We ran HSE06 on hydrogen interstitial defect in amorphous In-Ga-Zn oxide of metal composition In:Ga:Zn = 1:3:6 (remark: a learned potential made the glass; not checked against measurements; leaves out levels buried in the valence band; some of its traps are shallow in r2SCAN, and may ionise in a larger cell) and found that its standard deviation over sites of the filled Kohn-Sham defect level (charge -1, as a hydroxyl beside two trapped electrons) is 0.46 eV.
When hydrogen interstitial defect in amorphous In-Ga-Zn oxide of metal composition In:Ga:Zn = 1:1:2 is calculated with HISS (remark: a learned potential made the glass; not checked against measurements; leaves out levels buried in the valence band; some of its traps are shallow in r2SCAN, and may ionise in a larger cell), the standard deviation over sites of the filled Kohn-Sham defect level (charge -1, as a hydroxyl beside two trapped electrons) is 0.51 eV.
When an O vacancy with one H inside, in amorphous GaZnO (cation ratio Ga:Zn = 5:1) is calculated with HISS (remark: a learned potential made the glass; not checked against measurements; leaves out levels buried in the valence band), the standard deviation over sites of the filled Kohn-Sham defect level (charge -1) is 0.35 eV.
We ran HSE06 on an O vacancy with one H inside, in amorphous InZnO (cation ratio In:Zn = 1:2) (remark: a learned potential made the glass; not checked against measurements; leaves out levels buried in the valence band; some of its traps are shallow in r2SCAN, and may ionise in a larger cell) and found that its standard deviation over sites of the filled Kohn-Sham defect level (charge -1) is 0.39 eV.
When hydrogen interstitial (H_i) in a-InGaZnO4 quenched at a rate of 270 K/ps is calculated with DD-PBE0 (remark: a learned potential made the glass; not checked against measurements; leaves out levels buried in the valence band; some of its traps are shallow in r2SCAN, and may ionise in a larger cell), the standard deviation over sites of the filled Kohn-Sham defect level (charge -1, as a hydroxyl beside two trapped electrons) is 0.47 eV.
When hydrogen-occupied oxygen vacancy (one H) in a-In-Ga-Zn-O, metal atomic ratio In:Ga:Zn = 3:1:2 is calculated with HSE06 (remark: a learned potential made the glass; not checked against measurements; leaves out levels buried in the valence band; some of its traps are shallow in r2SCAN, and may ionise in a larger cell), the standard deviation over sites of the filled Kohn-Sham defect level (charge -1) is 0.38 eV.
When hydrogen interstitial defect in amorphous In-Ga-Zn oxide of metal composition In:Ga:Zn = 5:1:3 is calculated with HISS (remark: a learned potential made the glass; not checked against measurements; leaves out levels buried in the valence band; some of its traps are shallow in r2SCAN, and may ionise in a larger cell), the standard deviation over sites of the filled Kohn-Sham defect level (charge -1, as a hydroxyl beside two trapped electrons) is 0.44 eV.
When hydrogen-occupied oxygen vacancy (one H) in a-In-Ga-Zn-O, metal atomic ratio In:Ga:Zn = 1:1:4 is calculated with r2SCAN (remark: a learned potential made the glass; not checked against measurements; leaves out levels buried in the valence band; some of its traps are shallow in r2SCAN, and may ionise in a larger cell), the standard deviation over sites of the filled Kohn-Sham defect level (charge -1) is 0.31 eV.